* half-Heusler CuMgSb (F-43m): r2SCAN highest phonon frequency at q = 0 for the cell used in the calculation 231.3 cm-1
* OsRuFe2P8 (C2/m): SevenNet-0 (machine-learned potential) highest phonon frequency at q = 0 for the cell used in the calculation 398.1 cm-1, alloy formation enthalpy from the P2/m parent compounds RuFeP4 and OsFeP4 -2.012 meV/atom
* La2SeSF2 (Imm2): PBEsol highest phonon frequency at q = 0 for the cell used in the calculation 355.7 cm-1, alloy formation enthalpy from the P-6m2 parent compounds LaSF and LaSeF 6.677 meV/atom
* Y3InN (Pm-3m): PBEsol highest phonon frequency at q = 0 for the cell used in the calculation 419.0 cm-1, VRH Poisson's ratio 0.202, longitudinal wave speed cL in a polycrystal 5.551 km s⁻¹, polycrystalline shear wave velocity 3.392 km s⁻¹, Debye temperature from elastic wave velocities 400.6 K
* Li3Ag3In2Al4Se12 (I-4): PBEsol highest phonon frequency at q = 0 for the cell used in the calculation 376.8 cm-1, alloy formation enthalpy from the I-4 parent compounds Ag3InAl2Se6 and Li3InAl2Se6 -2.612 meV/atom, mh* (harmonic average over directions) 0.489 m₀
* MgCd3Se4 (P-43m): PBEsol highest phonon frequency at q = 0 for the cell used in the calculation 274.6 cm-1, alloy formation enthalpy from the F-43m parent compounds MgSe and CdSe 1.918 meV/atom
* CsKTe (F-43m): r2SCAN+D3(BJ)-ATM highest phonon frequency at q = 0 for the cell used in the calculation 99.62 cm-1
* K3Rh3TeSe5 (Cm): r2SCAN highest phonon frequency at q = 0 for the cell used in the calculation 226.9 cm-1, alloy formation enthalpy from the R-3m parent compounds KRhSe2 and KRhTe2 12.01 meV/atom
* Ga2SeS2 (Imm2): r2SCAN highest phonon frequency at q = 0 for the cell used in the calculation 347.4 cm-1
* CaF2-type platinum dialuminide: PBEsol highest phonon frequency at q = 0 for the cell used in the calculation 324.5 cm-1
* BaSrTiSe4 (P21/m): HSE06 highest phonon frequency at q = 0 for the cell used in the calculation 378.5 cm-1
* Cd2SO (P-4m2): r2SCAN highest phonon frequency at q = 0 for the cell used in the calculation 408.8 cm-1